r2SCAN shifted to the HSE06 gap predicts that baddeleyite-type LuOF has a zero-frequency electronic refractive index of 1.77, a high-frequency dielectric constant ε_∞ of 3.12, a n(589 nm) of 1.78, a long-wavelength birefringence of 0.063, an optical anisotropy Δn (589 nm) of 0.067 and an Abbe number of 64.